Simulation summary

DFT (r2SCAN) predicts that Ti2Ni2RhPtAl2 (P-4m2, no. 115) has a Ni-site μ_spin magnitude (incl. SOC) of 0.51 μ_B.
DFT (r2SCAN) gives filled skutterudite Co4InSb12 a formation energy from the elements of -0.09 eV/atom.